Compound & Space group & Method & Absolute value of the nuclear quadrupole coupling constant of zinc [MHz] & Highest nuclear quadrupole resonance frequency of zinc [MHz] \\
\hline
Ca₂Pt₄ZnGe₃ & P4̄m2 & r²SCAN & 3.08 & 0.923 \\